Simulation summary

SrNiSn2 (Cmcm) by DFT (PBE) => ρ 6.38 g cm⁻³, signed distance to the hull of all other phases (positive above) -16 meV atom⁻¹, E_coh 3.66 eV atom⁻¹, total DOS at the Fermi energy 0.54 per eV per atom
Ni4ZnSb2 (R3m) by DFT (r2SCAN) => ρ 9.07 g cm⁻³, signed distance to the hull of all other phases (positive above) 90 meV atom⁻¹, E_coh 3.72 eV atom⁻¹, total DOS at the Fermi energy 0.58 per eV per atom